Calculated properties

According to HSEsol, columbite-type CdV2O6 has a theoretical smallest valence-to-conduction band separation at the same k-point of 3.85 eV, a density ρ of 5.34 g cm⁻³ and a decomposition energy (negative if stable) of 41 meV/atom. Measurements on CdV2O6 (C2/m) find a density of 4280 kg/m³.
According to BSE on r²SCAN, orthorhombic Ga5Sb3S3 (Pmm2, #25) has a linear dichroism at the S 1s absorption edge of 0.32 Mb and a BSE core-exciton binding energy of the first S K-edge peak of -0.5 eV.